[RPBE] the hcp Ru(0001) / D019 Al3Y(0001) junction, listed from the bottom up, matched at 16:3 surface cells, strained by up to 0.4%, each crystal's close-packed rows turned from the last one's by 30° (remark: the same calculation in r2SCAN missed its lab check; an idealized interface): work of adhesion (between the lower Ru and the upper Al3Y) = 3.15 J/m²
[ωB97M-V//ωB97X-D3(BJ)] gaseous SiH2(C2H4), name: (ethylene)dihydridosilicon (remark: not checked against measurements; the ion is at best metastable): adiabatic electron affinity (the anion is rearranged) = -0.53 eV
[r2SCAN] oxygen vacancy in amorphous indium–gallium oxide (In:Ga atomic ratio 1:1), 180-atom model no. 3 (remark: a learned potential made the glass; not checked against measurements): mean energy over all O sites, relative to the most stable form found (charge +2, each only locally relaxed) = 1.82 eV, standard deviation of the energy over all O sites (charge +2, each only locally relaxed) = 0.83 eV
[HSE06 ΔSCF on r2SCAN geometries] amorphous InGaZnO4, O atom (neighbours Ga at 1.85 Å (which has 4 O), Zn at 2.05 Å (4 O), In at 2.20 Å (5 O), Zn at 2.26 Å (4 O); 2.93 Å from the defect) at an O vacancy holding one H (charge +1; as H on metal; the missing O was bonded to 2 Ga and 1 Zn; nearest metals Ga at 1.9 Å, Zn at 2.4 Å, Ga at 2.9 Å, Ga at 3.0 Å and In at 3.5 Å) (remark: not checked against measurements; a learned potential made the glass; without the cell's charged background, about 0.2 eV higher per unit of positive charge): core-level O 1s binding-energy shift (relative to its element's mean in the defect-free film) = 0.53 eV
[harmonic transition-state theory on RPBE//rev-vdW-DF2] surface reaction Co(CO)(NO)_ads → Co(NO)_ads + CO_ads over Co(0001) (remark: a ligand is bound by another atom than usual): log10 of the forward rate constant in s⁻¹ (200 °C) = 11.4, log10 of the forward rate constant in s⁻¹ (300 °C) = 11.7, log10 of the forward rate constant in s⁻¹ (400 °C) = 12.0, log10 of the backward rate constant in s⁻¹ (300 °C, per site at unit coverages) = 11.3
[r2SCAN] BN (space group F-43m), C on B's site next to interstitial H, in its lowest form at each charge (remark: not checked against measurements): relaxation volume (charge -2, Fermi level at the valence band top) = 10.9 Å³, relaxation volume (charge -2, Fermi level at the conduction band bottom) = 9.9 Å³, slope of the formation energy with tensile biaxial strain in the (001) plane (charge -2, Fermi level at the valence band top, minimum over orientations) = -534 meV/%, slope of the formation energy with tensile biaxial strain in the (001) plane (charge -2, Fermi level at the valence band top, maximum over orientations) = -193 meV/%, slope of the formation energy with tensile strain under uniaxial stress along [110] (charge -2, Fermi level at the valence band top, minimum over orientations) = -330 meV/%, slope of the formation energy with tensile strain under uniaxial stress along [110] (charge -2, Fermi level at the valence band top, maximum over orientations) = 21 meV/%
[HSE06 (relaxed in HSE06)] O interstitial in amorphous In-Zn-O (In:Zn = 1:3), at a site where it rests at charge 0 as a peroxide ion, with O bonded to Zn at 1.98 Å, In at 2.18 Å, and O bonded to Zn at 1.94 Å, Zn at 2.08 Å, In at 2.27 Å, Fermi level at the conduction band minimum, against ½O2 (remark: a learned potential made the glass; not checked against measurements, and a related check on crystals missed; one site in one model; includes a lasting rearrangement of the glass): formation energy (charge 0) = 0.89 eV
[B2GP-PLYP-D3(BJ)//ωB97X-D3(BJ)] gas-phase reaction e + Rh(CO)3 → CO⁺ + Rh(CO)2 + 2e (remark: not checked against measurements): thermochemical threshold energy at 0 K = 15.48 eV
[r2SCAN+rVV10//rev-vdW-DF2] dissociation of adsorbed C2H5 into adsorbed CH3CH and an adsorbed H atom on Si-terminated MnP-type RhSi(011) (axes b < a < c) (remark: the same calculation in rev-vdW-DF2 missed its lab check): activation barrier from the adsorbed reactant = 1.25 eV
[RPBE on rescaled r2SCAN geometries] Ir (space group Fm-3m), free-standing 3.11 nm thick (111) film, 14 atomic layers, with 7.8 H atoms/nm² adsorbed in an ordered layer on the top face (remark: this method missed its lab check on elements' work functions): work function (mean of the top and bottom faces) = 5.34 eV
[ωB97X-D3(BJ)] abstraction reaction In(CH3)3 + Cl → In(CH2)(CH3)2 + HCl in the gas phase: reaction entropy at 298 K and 1 bar = 27.3 J/(mol K), zero-point contribution to the reaction enthalpy = -15.5 kJ/mol
[r2SCAN on r2SCAN+rVV10 geometries] Mo(110)-(2×1) with 0.5 ML of O in threefold hollow sites, C atom (bonded to H, N and 2 C; one of 2 alike) of intact adsorbed SiH3(NiPr2), areal coverage of 0.89 per square nanometer (remark: at best metastable, as a reacted form is lower): Bader charge of C (ground state) = 0.37 e, range of the initial-state C 1s shifts over the like atoms (highest less lowest) = 0.06 eV
[ωB97X-D3(BJ)] saddle point for the gas-phase TiI4 + CH3OH → Ti(CH3O)I3 + HI protonolysis reaction, reaction path with spin multiplicity 1: H-I distance (forming bond) = 1.77 Å, H-I Mayer bond order (forming bond) = 0.68
[PBEsol at r2SCAN's lattice] zircon-type HfSiO4, H_i-V_O pair, charge -3, C1 symmetry, local vibrational mode: the 2nd highest of 2: harmonic wavenumber = 1249 cm-1
[r2SCAN-D4//ωB97X-D3(BJ)] dissociative attachment of a free electron to ZrCl3I (gas phase, products ZrCl3⁻ and I) (remark: not checked against measurements; a ground state's spin is unsure): thermochemical threshold energy at 0 K = 2.16 eV
[one-shot HSE06 on r2SCAN+rVV10 orbitals and geometries] freestanding (001)-oriented HfO2 thin film 6 cation layers thick, cut from the ferroelectric orthorhombic Pca2_1 phase, polar c axis, -3% in-plane biaxial strain, 1 OH⁻ on the P+ face and 1 H⁺ on the P− face per 25 Å² (remark: not checked against measurements): surface energy (mean of both faces, relative to the equally strained crystal and free H2O at 0 K) = 1.28 J/m2, energy relative to the bulk monoclinic (P21/c) phase without strain and free H2O at 0 K = 503.9 meV per cation, energy of the equally strained crystal that it was cut from relative to the bulk monoclinic (P21/c) phase without strain = 175.8 meV per cation
[a collision-limit estimate on ωB97M(2)//PBE0-D3(BJ)] the gas-phase reaction ScCp2(NHMe) → ScCp2 + NHMe (remark: not checked against measurements): log10 of an upper bound on the high-pressure rate constant in s⁻¹ (200 °C) = -20.8, log10 of an upper bound on the high-pressure rate constant in s⁻¹ (300 °C) = -13.7, log10 of an upper bound on the high-pressure rate constant in s⁻¹ (400 °C) = -8.8
[r2SCAN] wurtzite AlN co-doped with Mg (8.33% of cation sites) and Ti (8.33% of cation sites), (0001) film, in-plane biaxial strain +1%, a single quasi-random Al40Mg4Ti4N48 configuration (remark: not checked against measurements): longitudinal sound speed along c at open circuit = 9.99 km/s
[r2SCAN+rVV10] a 2-atom Ru cluster on bare GaAs(110), lowest form found, including any reaction with the surface (remark: this method missed its lab check; an atom lies within the surface; it reacts with the surface, and a lower structure may well be missing): binding energy per atom against isolated adatoms (positive if bound) = 0.55 eV, energy per atom relative to the bulk metal = 1.93 eV, binding energy per atom against free atoms (positive if bound) = 4.74 eV
[rev-vdW-DF2] isolated Ta atom on a suspended pristine 1H-TaS2 monolayer, at its landing site (remark: the same calculation in r2SCAN+rVV10 missed its lab check): distance from the sheet's mid-plane = 2.19 Å
[HSE06] H interstitial near the o-Hf0.5Zr0.5O2(100)/a-SiO2 interface, 4.1 Å into the orthorhombic Hf0.5Zr0.5O2 from interface 2, bonded to 1 O at charge +1, bonded to 1 Hf + 2 Zr at charge -1, Fermi level at the VBM of orthorhombic Hf0.5Zr0.5O2, against H2 molecules (remark: one site in one model; its depth differs with its charge; not checked against measurements): formation energy (charge +1) = -3.27 eV
[HSE06 on r2SCAN geometries] amorphous 1:3:2 indium-gallium-zinc oxide, O atom (bonded to 3 Ga; 2.85 Å from the defect) at an O vacancy (charge +2; the missing O was bonded to 1 In and 3 Ga; nearest metals Ga at 2.2 Å, In at 2.3 Å, Ga at 2.5 Å, Ga at 2.6 Å and Ga at 3.0 Å) (remark: such values missed their lab check; a learned potential made the glass): quadrupole coupling C_Q of ¹⁷O = 6.33 MHz
[ωB97M-V//ωB97X-D3(BJ)] gaseous Ga(SH), name: (sulfanyl)gallium: change in the cation's energy on relaxing from the neutral's geometry = 0.00 eV, change in the anion's energy on relaxing from the neutral's geometry = -0.09 eV
[a collision-limit estimate on ωB97M(2)//PBE0-D3(BJ)] the gas-phase reaction Cu(nacnac)(NH3) → Cu(nacnac) + NH3, nacnac: N,N'-dimethyl-2,4-pentanediiminato (remark: not checked against measurements): log10 of an upper bound on the high-pressure rate constant in s⁻¹ (200 °C) = 8.0, log10 of an upper bound on the high-pressure rate constant in s⁻¹ (300 °C) = 9.5, log10 of an upper bound on the high-pressure rate constant in s⁻¹ (400 °C) = 10.5
[optB88-vdW//rev-vdW-DF2] elementary step CO2* → CO* + O* on O-covered Ru(0001) with 5.9 preadsorbed O atoms per nm², simulation cell of 1.02 nm² in the surface plane (remark: the same calculation in rev-vdW-DF2 missed its lab check on clean surfaces' barriers; the barrier may be too high, as the path starts above the reactants' lowest state): activation barrier from the adsorbed reactant = 0.87 eV, reverse activation barrier from the separately adsorbed products = 1.56 eV, energy of the transition state relative to the gas-phase reactant = 0.48 eV
[r2SCAN-D4//PBE0-D3(BJ)] gas-phase reaction GaH2(OtBu) → GaH(OtBu) + H (remark: not checked against measurements): bond dissociation enthalpy at 298 K = 316.6 kJ/mol
[RPBE-D3//r2SCAN+rVV10] HBr/Ge(100) adsorption system, bare p(2×2) substrate with buckled dimers, coverage 0.78 per nm², reacted: split into Br (on Ge) and H (on Ge), 1 Br-H bond opened (remark: the same calculation in r2SCAN+rVV10 missed its lab check): reactive adsorption energy from the gas (negative if exothermic) = -1.73 eV
[scalar-relativistic r2SCAN] pair of neutral Al and K atoms in vacuum, lowest state found, V(r)/(Z_1Z_2e²/4πε_0r) (remark: not checked against measurements): screening function (0.4 Å apart) = 0.131, screening function (0.45 Å apart) = 0.107, screening function (0.5 Å apart) = 0.0877, screening function (0.6 Å apart) = 0.0617, screening function (0.7 Å apart) = 0.0460, screening function (0.8 Å apart) = 0.0359
[CCSD(T)//ωB97X-D3(BJ)] dipolar dissociation (DD) channel e⁻ + GeH3Cl → Cl⁻ + [GeH3]⁺ + e⁻ (gas phase) (remark: not checked against measurements): thermochemical threshold energy at 0 K = 8.53 eV
[LAK] TaB (space group Cmcm) (remark: not checked against measurements): ballistic conductance per area (across the (001) plane) = 0.554 ×10¹⁵ S/m², ballistic conductance per area (across the (100) plane) = 0.440 ×10¹⁵ S/m², ballistic conductance per area (across the (010) plane) = 0.545 ×10¹⁵ S/m², ballistic conductance per area (across the (110) plane) = 0.456 ×10¹⁵ S/m², ballistic conductance per area (across the (101) plane) = 0.482 ×10¹⁵ S/m², ballistic conductance per area (across the (011) plane) = 0.555 ×10¹⁵ S/m²
[rev-vdW-DF2//r2SCAN+rVV10] otherwise H-passivated Si(001)-(2×1) surface with the first atom dimerized with a single Sn atom, reaction Cl* + H* → HCl(g) (recombinative desorption) at neighbouring atoms of two dimers in one row (Si-Cl and Si-H), 2.36 nm² slab cell (remark: not checked against measurements): reaction energy (to the separated products) = 3.08 eV
[ωB97M-V/SMD//B3LYP-D4] third transition state in the aqueous cleavage of the Ge-O bond of Ge(OH)3-OSiH3 (a cluster model of SiGe's oxide) by HF, 3 further explicit waters, etchant at 1 mol/L, associative path; at this point: Ge-O breaks: Ge-O Wiberg bond order (bond to the leaving group) = 0.07, intrinsic atomic orbital charge on the central Ge = 1.83 e, intrinsic atomic orbital charge on the leaving O = -0.90 e